Calculated properties

- TaN (P-6m2), free-standing 1.3 nm thick (0001) film, 9 atomic layers, both faces Ta-terminated, with 6.7 H atoms/nm² adsorbed in an ordered layer on the top face, 300 K, current along [11-20]: RPBE on rescaled r2SCAN geometries (remark: not checked against measurements; a slightly lower magnetic state may exist; for the clean film: functionals differ widely on its moments) ballistic conductance ratio G/G$_{clean}$ (same crystallographic direction) 0.577